DFT results

A W atom (in F4W; bonded to 4 F, and to 2 O of the surface) of the adsorbed product of the step WF5* → WF4* + F* (earlier: WF6 dissociates at its bond to F) on bare m-HfO₂(1̄11) surface (surface coverage 0.76 nm⁻²) was studied in r2SCAN+rVV10 (remark: the product may have lower forms), where its shortest W-F bond distance equals 1.84 Å, its longest W–F bond equals 2.25 Å, its shortest adsorbate–surface W–O distance equals 1.68 Å, its largest W(adsorbate)–O(surface) bond distance equals 1.85 Å and its height h above the top non-H atom of the adsorbate-free slab equals 1.8 Å.